A C atom (bonded to H, O and 2 C) of intact adsorbed iPrOH on hydroxyl-covered m-HfO<sub>2</sub>(-111) with terminal OH at 2.3/nm², bridging OH at 2.3/nm² and H<sub>2</sub>O at 2.3/nm² (coverage 0.76 per nm²) was studied in PBEsol ΔSCF on r2SCAN+rVV10 geometries (remark: its lab check passed, but had no case like this), where its C 1s binding energy (referenced to the vacuum level of the adsorbate-free surface, calibrated to one measured line) equals 291.85 eV.